Simulation summary

Calculations on the recoil ejection of SiHO from the surface of Si0.5Ge0.5(100) (2×1), H-capped on every dimer atom, with 0.8 nm⁻² of extra O added (kick along the outward normal to the group SiHO as a whole with ligands that it shared with its neighbours, which has 1 Si-Si, 1 Si-Ge and 1 O-Si bonds to the surface and whose Si lies 1.38 Å below the highest atom, 1.22 nm² cell at 0 K, one trajectory after a recoil of 10.59 eV) with r²SCAN molecular dynamics yield an increase in potential energy at t = 90.25 fs of 7.32 eV, an increase in potential energy at t = 112.59 fs of 7.53 eV and an increase in potential energy at t = 136.32 fs of 7.91 eV.
Calculations on the recoil ejection of Cl from the surface of Mo(110), with half a layer of O in threefold hollows (2×1), then modified (added Cl: 3.6 per nm²) (individual trajectory of chlorine recoiling perpendicularly outward from the very top of the slab, initial kinetic energy 4.289 eV, 3 Cl–Mo bonds to the surface, 0 K, 1.12 nm² cell) with r²SCAN molecular dynamics yield an increase in potential energy at t = 10.69 fs of 0.67 eV, an increase in potential energy at t = 23.83 fs of 1.76 eV, an increase in potential energy at t = 40.06 fs of 2.66 eV, an increase in potential energy at t = 58.06 fs of 3.20 eV and an increase in potential energy at t = 82.06 fs of 3.47 eV.
With r²SCAN molecular dynamics, we obtain for the recoil ejection of SiF from the surface of Cl/Si(111) (initially one Cl atop each surface Si) with 5.2 × 10¹⁴ cm⁻² of the Cl replaced by F (7.684 eV center-of-mass recoil of SiF along the outward normal, with its Si atom 2.06 Å below the highest atom and 3 Si-Si bonds to the substrate, cell area 1.15 nm², T = 0 K, one trajectory) an increase in potential energy at t = 113.58 fs of 6.34 eV.
With r²SCAN molecular dynamics, we obtain for one impact of a neutral 25 eV Ne atom on bare Cu(111) (incident along the normal, on a line that passes 0.71 Å from Cu at the top and 1.90 Å from Cu at the top, slab at 0 K, depths below the host's highest atom, negative above it) (remark: the pseudopotentials make the closest collision's repulsion too low; one trajectory, not a mean) an increase in potential energy at t = 36.7 fs of 7.05 eV, an increase in potential energy at t = 44.2 fs of 6.79 eV, an increase in potential energy at t = 51.3 fs of 6.61 eV, an increase in potential energy at t = 65 fs of 8.29 eV, an increase in potential energy at t = 71.9 fs of 8.97 eV and an increase in potential energy at t = 114.7 fs of 10.66 eV.